Computed values

Compound & Space group & Case & Theory & Remark & Result \\
\hline
reaction Al(N(CH$_{3}$)$_{2}$)2* + ZrI$_{4}$* → Al(N(CH$_{3}$)$_{2}$)2I* + ZrI$_{3}$* on Al-terminated D023-ZrAl$_{3}$(110) & - & - & rev-vdW-DF2 & this method missed its lab check & activation energy E$_{a}$ (reference: reactants adsorbed separately) 0.52 eV \\
monoclinic HfO2 & P21/c & Ti on Hf's site next to Zr on Hf's site, charge -1, spin 1/2, about C1 symmetry & HSE06 hybrid DFT & - & total hafnium spin population 0.01 electrons; total oxygen spin population 0.08 electrons; total titanium spin population 0.90 electrons; total zirconium spin population 0.00 electrons \\
aluminum arsenide (AlAs) & F$\bar{4}$3m & (001)[110] shear loading, all other σ$_{ij}$ = 0 & RPBE & the same calculation in r2SCAN missed its lab check & theoretical strength in shear τ$_{th}$ (first local maximum of the Cauchy stress) 10.9 GPa \\
gaseous CoCp(CO)(py)⁺ & - & doublet, cation of: carbonyl(cyclopentadienyl)(pyridine)cobalt & r2SCAN-D4//ωB97X-D3(BJ) & - & quartet–doublet electronic energy gap (E$_{Q}$ − E$_{D}$) 1.07 eV \\
nickel silicide (Ni$_{2}$Si) & Pnma & Pt interstitial defect ($\mathrm{Pt_{i}}$) & PBEsol on r2SCAN geometries & not checked against measurements; it pushes an atom of Ni off its site & heat of solution of Pt from bulk platinum 3.20 eV \\
bare (110)-oriented RuAl surface & - & ordered monolayer of the thiol C6H5F9S (R-SH → RS* + ½ H2, R = 1H,1H,2H,2H-perfluorohexyl), grafting density 3.19 molecules/nm², 2 per simulation cell & rev-vdW-DF2 & this kind of calculation missed its lab check; r2SCAN+rVV10's magnetism here may be an artefact; such changes were mostly too negative & WF shift vs. uncoated substrate 0.25 eV \\
reaction HfI$_{4}$(g) + 4/3 Si$_{3}$H$_{8}$(g) → HfSi$_{2}$(s) + 2 SiI$_{2}$(g) + 16/3 H$_{2}$(g) & - & - & RPBE//rev-vdW-DF2 & this method missed its lab check, putting depositions too far uphill & ΔE$_{elec}$ of reaction 3.05 eV; reaction free energy at 200 °C with each gas at 1 bar 0.12 eV; reaction free energy at 300 °C with each gas at 1 bar -0.42 eV; reaction free energy at 400 °C with each gas at 1 bar -0.97 eV \\
indium zinc oxide (amorphous, 1 In per 5 Zn) & - & O atom (bonded to 1 In and 3 Zn; 2.91 Å from the defect) at interstitial H (charge -1; as a hydroxyl; nearest metals Zn at 2.4 Å, Zn at 2.5 Å, Zn at 2.7 Å, Zn at 2.8 Å and Zn at 2.8 Å) & HSE06 on r2SCAN geometries & such values missed their lab check; a learned potential made the glass; it may ionize in a larger cell; metals trap two of the electrons, and in HSE06 such forms are almost never as stable as charge +1 & ¹⁷O C_Q -2.49 MHz \\